Computed values

Within HSE, an Au-on-Sb substitution in famatinite (Cu<sub>3</sub>SbS<sub>4</sub>) (1 out of 4) is found to have a substitution energy of 2.74 eV.

Neutral Sb on the As site in LaYAsSb (R3m, #160) (supercell of 28 atoms) was studied in r²SCAN, where its density of states within about 0.4 eV of the Fermi level equals 0.121 states/eV per atom.

Within PET-OMat-S (machine-learned potential), La6SbTe3S2 (C2/m) (remark: without LO-TO splitting) is found to have a highest zone-center phonon frequency of 232 cm-1.

A Pt-on-Ni substitution in intermetallic LaNiCuGa (R3m, #160) (1 out of 8) was studied in GGA-PBEsol, where its density of states within about 0.4 eV of the Fermi level equals 0.697 states/eV per atom.

L21 Rh<sub>2</sub>CuSn (110) (8.7 Å thin film) was studied in LDA (remark: doubtful: it includes the strain energy of another functional's geometry), where its surface energy equals 1.98 J/m2.

Within HSE, ordered W<sub>0.25</sub>Mo<sub>0.75</sub>P<sub>1.5</sub>Sb<sub>0.5</sub> (Cm, #8) is found to have a volume of 16.1 Å³/atom.

A Sn-on-In substitution in barium ruthenium indium oxide (Ba<sub>2</sub>RuInO<sub>6</sub>) (Fm-3m, #225) (1 out of 4) was studied in r²SCAN (remark: not the ground state), where its substitution energy equals 0.31 eV.

chromium germanide (Cr<sub>7</sub>Ge) (P4/mmm, #123) (dopant pair: middle) was studied in LDA (remark: doubtful: it includes the strain energy of another functional's geometry), where its interaction energy of the pair (negative for attraction) equals 0.326 eV.

A neutral Hf vacancy defect (site 2 of 2) in intermetallic Hf<sub>3</sub>FePt<sub>12</sub> (P4/mmm, #123) (supercell of 32 atoms) was studied in r²SCAN, where its density of states within about 0.4 eV of the Fermi level equals 0.553 states/eV per atom, its spin polarisation near the Fermi level equals -3.94 %, its net spin moment of the cell equals 10.13 μB and its largest spin moment on one atom equals 3.703 μB.

ordered Al<sub>0.5</sub>In<sub>0.25</sub>Ga<sub>0.25</sub>Te<sub>0.25</sub>Se<sub>0.75</sub> (Pm, #6) was studied in LDA (remark: doubtful: it includes the strain energy of another functional's geometry), where its formation energy equals -0.53 eV/atom.

A Si-on-Al substitution (site 1 of 3) in intermetallic FeAl<sub>6</sub> (Cmcm, #63) (1 out of 24) was studied in GGA-PBEsol, where its substitution energy equals 0.21 eV.

Within r²SCAN, a Li-on-Cu substitution in intermetallic La<sub>2</sub>Pd<sub>3</sub>CuAl<sub>4</sub> (P-4m2, #115) (1 out of 4) is found to have a density of states within about 0.4 eV of the Fermi level of 0.657 states/eV per atom.

Within r2SCAN+rVV10, a (001) slab of strontium copper germanide (Sr<sub>3</sub>Cu<sub>2</sub>Ge<sub>3</sub>) (Cmcm, #63) (7.9 Å thin film) is found to have a work function of 3.68 eV.

A neutral N vacancy defect (next to 1 Al and 3 In) in scandium indium aluminum nitride (ScIn<sub>4</sub>AlN<sub>6</sub>) (C2, #5) (36 atoms per supercell, pure elements as reference) was studied in SevenNet-0+D3(BJ) (machine-learned potential), where its formation energy equals 2.07 eV.

Within PET-OMAD-S (machine-learned potential), gold indium silicide (Au<sub>12</sub>InSi) (R-3, #148) is found to have a volume of 17.2 Å³/atom.

A (100) slab of rubidium sodium selenide (RbNaSe) (P4/nmm, #129) (4.8 Å thin film) was studied in HSE, where its surface energy equals 0.26 J/m2.

Within HSE, neutral Cd on the Zn site (site 1 of 2) in cadmium mercury zinc sulfide (CdHgZnS<sub>3</sub>) (Pmm2, #25) (supercell of 24 atoms) is found to have a computed widest gap near the Fermi level of 1.673 eV and a computed gap between filled and empty levels of 1.673 eV.

Within r²SCAN, a neutral Te vacancy defect (next to 3 Cd and 1 Mg) in ordered Mg<sub>0.25</sub>Cd<sub>0.75</sub>Se<sub>0.25</sub>Te<sub>0.75</sub> (Amm2, #38) (32 atoms per supercell, pure elements as reference) is found to have a formation energy of 3.12 eV.

intermetallic MnFe<sub>3</sub>Pt (Fmm2, #42) was studied in r²SCAN (remark: doubtful: the cells may differ in a second way, such as a distortion that only some of them made, so their differences needn't come from the stated change), where its net magnetic moment equals 2.43 μB/atom.

A Ta-on-Ti substitution (15-fold site) in titanium platinum silicide (Ti<sub>3</sub>Pt<sub>2</sub>Si<sub>3</sub>) (Cmcm, #63) (1 out of 18) was studied in r2SCAN+SOC, where its density of states within about 0.4 eV of the Fermi level equals 0.536 states/eV per atom.

Sc6SnSe5 (C2/m) was studied in r²SCAN, where its density of states within about 0.4 eV of the Fermi level equals 0.545 states/eV per atom.

Within GGA-PBEsol, double perovskite Ba<sub>2</sub>CaTeO<sub>6</sub> (110) (5.9 Å thin film) is found to have an ionization energy of 5.13 eV.

NiAu2Zn2 (C2/m) was studied in GGA-PBEsol, where its density of states within about 0.2 eV of the Fermi level equals 0.427 states/eV per atom.

Within GGA-PBEsol, Pb substituting for Ag (next to 3 Ag and 5 Te) in Ag2Te2Se (P-1) (1 in 12) is found to have a substitution energy of 0.26 eV.